First-principles data

Compound  Symmetry  System  Theory  Remark  Result
P_Ru defect 4.2 Å below the Ru(0001) surface  -  -  RPBE on rescaled rev-vdW-DF2 geometries  the same calculation in rev-vdW-DF2 missed its lab check on pure metals  reaction energy of P-for-Ru substitution by PH<sub>3</sub> gas, with 3/2 H<sub>2</sub>(g) and solid Ru as by-products 0.73 eV
a-InGaZnO<sub>4</sub> (low density, 5.53 g/cc)  -  In atom (with a share of the trapped electrons; neighbours O at 2.14, 2.21, 2.22 and 2.56 Å; nearest metal Ga at 2.65 Å; 1.84 Å from the defect) at an O vacancy (charge 0; the missing O was bonded to 2 In and 1 Ga; nearest metals Ga at 1.8 Å, In at 1.8 Å, In at 2.7 Å, Ga at 2.9 Å and Zn at 3.3 Å)  r2SCAN ΔSCF  not checked against measurements; a learned potential made the glass  indium 3d core-level binding energy minus its mean value in the film without defects -0.54 eV
CH<sub>2</sub>N(ads) → CH<sub>2</sub>(ads) + N(ads) on the Rh(111) surface  -  -  harmonic transition-state theory on RPBE//rev-vdW-DF2  -  log10 k<sub>fwd</sub> (s⁻¹) at 200 °C -2.4; log10 k<sub>fwd</sub> (s⁻¹) at 300 °C 0.4; log10 k<sub>fwd</sub> (s⁻¹) at 400 °C 2.3; log10 of the backward rate constant in site⁻¹ s⁻¹ at 300 °C and unit coverages 0.0
indium gallium oxide (amorphous, 1 In per 1 Ga)  -  Ga atom (bonded to 5 O at 1.88 to 2.13 Å), pristine structure from quench run 1  HSE06 on r2SCAN geometries  such values missed their lab check; a learned potential made the glass  ⁷¹Ga C_Q 13.0 MHz
Cu segregant at the Σ11 (113)[1-10] STGB in fcc Al  -  Γ = 1/0.93 atoms/nm²  RPBE  only its sign in r2SCAN was checked against measurements  Rice-Wang strengthening energy per solute atom (positive = strengthening, negative = embrittling), solute in its most stable site on either fracture surface -0.01 eV
the reaction IrF5* + AlH3F* → IrHF5* + AlH2F* on Al/Ir-terminated IrAl(110)  -  -  RPBE//rev-vdW-DF2  this method puts whole depositions too far uphill; a bond is so stretched that an adsorbate may be little more than its pieces  reaction energy E<sub>rxn</sub>, non-interacting separate adsorbates 0.42 eV
bare α-Al<sub>2</sub>O<sub>3</sub> (0001) substrate  -  surface Al atom (bonded to 3 O, and to O of the adsorbate; 0.3 Å above the adsorbate-free surface's top heavy atom) beside intact adsorbed CO2, surface coverage 0.73 nm⁻²  PBEsol ΔSCF on r2SCAN+rVV10 geometries  its calibration, in a metal, may not carry over  Al 2p3/2 binding energy (referenced to the vacuum level of the adsorbate-free surface, calibrated to one measured line) 78.97 eV
wurtzite AlN  P63mc  Mg on Al's site, charge -1, atom: Al with 4 N at 1.84 to 1.91 Å, 3.1 Å from the defect  PBEsol ΔSCF on r2SCAN geometries  such values missed their lab check, which had only other elements  Al 2p XPS chemical shift relative to the defect-free host -0.61 eV
chlorinated m-HfO<sub>2</sub>(-111) with 9.2 Cl/nm²  -  top Hf atom (originally bonded to 4 O and 3 Cl) carrying 1 N2H4, simulation cell with a 1.31 nm² cross-section parallel to the surface  r2SCAN+rVV10  includes the strain of a crowded layer  Bader charge on Hf 2.47 e; net Bader charge of all ligands 0.11 e; outward displacement of the Hf atom 3.82 Å; minimum bond length of the Hf atom to the surface 2.56 Å; number of unbroken bonds between the Hf atom and the surface 2
Si(110) surface with all other sites capped by H  -  band of the Si-H stretch of SiH bonded to three Si (one mode per cell) at the reacting site after the step Si2H6(g) → Si2H5* + H* (at two bonded surface atoms (bare Si and bare Si)), cell covering 1.3 square nanometres  r2SCAN+rVV10  the product may have lower forms  harm. freq. 2141 1/cm; anharmonic wavenumber estimated from a Morse potential 2062 1/cm; harmonic wavenumber with deuterium substituted for hydrogen 1540 1/cm
SiGe:N (F-43m, N_N = 3.7×10²⁰ cm⁻³, 1.56% of Si sites)  -  non-SOC calculation, ordered alloy host at its undoped r2SCAN lattice constants, periodic neutral impurity array  r2SCAN  not checked against measurements  theoretical doping-induced band gap change between the host-like band edges 0.052 eV
substitutional P at a top-layer Si site of Ni/Si-terminated NiSi(010)  -  indexed with b < a < c  RPBE on rescaled rev-vdW-DF2 geometries  the same calculation in rev-vdW-DF2 missed its lab check on pure metals; run without spin, though it may be magnetic  reaction energy of P-for-Si substitution by PH<sub>3</sub> gas, with 3/2 H<sub>2</sub>(g) and solid Si as by-products -0.31 eV; energy of the impurity at this site relative to the same kind of site 5.0 Å deep (negative means more stable here) -0.61 eV
the gas-phase dissociation InBr3(CO) → InBr3 + CO  -  -  r2SCAN-D4//ωB97X-D3(BJ)  not checked against measurements  BDE(0 K) 0.32 eV
cubic BAs  -  W-for-B substitution (WB)  HSE06  spin-orbit coupling matters here, and is left out; less sure for a partly filled d or f shell  (+/0) donor level above the valence band 0.57 eV; (+/0) donor level below the conduction band 1.26 eV; (0/-) acceptor level above the valence band 0.99 eV; (0/-) acceptor level below the conduction band 0.84 eV
gas-phase dissociative ionization e⁻ + AlF3(py) → AlF3⁺ + pyridine + 2 e⁻  -  py: pyridine  r2SCAN-D4//ωB97X-D3(BJ)  not checked against measurements  thermodynamic energy threshold E<sub>thr</sub> at 0 K 15.65 eV
In-Ga-Zn oxide (amorphous, 3:1:1 metal atomic ratio)  -  O atom (bonded to 1 In and 2 Ga at 1.82 to 2.13 Å), pristine structure from quench run 1  LAK on r2SCAN geometries  such values missed their lab check; a learned potential made the glass  nuclear quadrupole coupling constant C_Q of ¹⁷O 3.45 MHz
antipolar orthorhombic (Pbca) ZrO2 with Sr on 3.12% of the cation sites and compensating vacancies on 1.56% of the O sites  -  clamped to the polar phase's (001) plane at +3% biaxial strain, in its own lowest orientation, one quasi-random Zr31SrO63 cell  PBEsol  not checked against measurements  minimum pseudocubic lattice parameter 4.912 Å; intermediate pseudocubic lattice parameter 5.207 Å; longest cell edge in the pseudocubic setting 5.425 Å
Sc-doped rocksalt GaN with 25% of the cation sites substituted  -  relaxed lattice parameters and positions (zero stress), one Ga<sub>36</sub>Sc<sub>12</sub>N<sub>48</sub> SQS, no configurational averaging  r2SCAN  -  a-axis length 4.298 Å
α-quartz SiO<sub>2</sub>  P3<sub>2</sub>21  complex of a C-for-O substitution and a Mg-for-Si substitution (CO–MgSi), q = 0, S = 1, approximate C1 symmetry  DD-PBE0 on HSE06 geometries  such values missed their lab check; the ground state is unsure; not corrected for spin contamination  electron spin dipole-dipole part of the fine-structure parameter D 25657 MHz; absolute value of the rhombic ZFS parameter E (spin-spin part) 734 MHz
gas-phase dissociative electron attachment e⁻ + As(vinyl)3 → As(vinyl)2 + C2H3⁻  -  -  ωB97M-V//ωB97X-D3(BJ)  not checked against measurements  thermodynamic energy threshold E<sub>thr</sub> at 0 K 2.15 eV
bare Mo(110) slab  -  reaction HfCp(OMe)3 → Hf(C5H5)(OMe)2* + OMe* (HfCp(OMe)3 = (cyclopentadienyl)trimethoxohafnium), cell footprint 1.12 nm²  rev-vdW-DF2//r2SCAN+rVV10  not checked against measurements  reaction energy to the adsorbed products relative to the separated reactants (annealed surface) -3.09 eV
bare W(110) slab  -  reaction Mo(CO)6 → Mo(CO)6* (between the inhibitors) at a full inhibitor layer of isopropanol (bound by iPrOH → C3H7O* + ½ H2; 4.0 per nm²), less one molecule per cell,, cell footprint 1.48 nm²  optB88-vdW//r2SCAN+rVV10  not checked against measurements; the inhibitors move aside, over an unknown barrier; the top may be a constrained point on the way into the layer  apparent barrier (transition state vs. separated reactants) 0.44 eV; surface reaction barrier starting from the adsorbed state 0.96 eV
Ca/Ti co-doped zinc-blende GaN (4.17% Ca and 4.17% Ti, as fractions of cation sites)  -  relaxed lattice parameters and positions (zero stress), one Ga<sub>44</sub>Ca<sub>2</sub>Ti<sub>2</sub>N<sub>48</sub> SQS, no configurational averaging  PBEsol  not checked against measurements  a-axis length 4.531 Å
the aqueous cleavage of the Ge-Ge bond of GeH2(OH)-GeH3 (a cluster model of germanium) by HF2⁻  -  3 further explicit waters, etchant at 1 mol/L, direct path with no adduct  ωB97M-V/C-PCM//B3LYP-D4  this method missed its lab check; the change with temperature is unreliable; the vibrations don't confirm a saddle; ωB97M-V's barriers for Ge and SiGe are far above those from measured etch rates  log10 of the reaction rate per bond in 1/s from the Eyring equation at 80 °C with 1 M etchant -6.9